With HSE06+D3, we obtain for C₇H₃F₂As (No. 11) a mean electron mass of 2.93 m_e.